Relaxed structures from a DFT study of the gas-phase ligand exchange SiH2ClCH3 + AlH3 → SiH3Cl + AlH2(CH3)

They can include metastable forms and fragments. Learned potentials proposed many of the starting structures.

The reactants' complex (1 Al, 1 C, 1 Cl, 8 H and 1 Si atoms, singlet), relaxed in ωB97X-D3(BJ):
12
pbc="F F F"
C 0.628 -1.394 0.631
H 1.587 -1.109 1.089
H 0.393 -2.429 0.927
H 0.733 -1.356 -0.463
Si -0.724 -0.276 1.21
H -0.842 -0.247 2.686
H -2.039 -0.504 0.584
Cl -0.199 1.72 0.748
Al 0.103 1.436 -1.717
H -0.385 2.877 -2.17
H 1.655 1.08 -1.726
H -0.909 0.203 -1.8
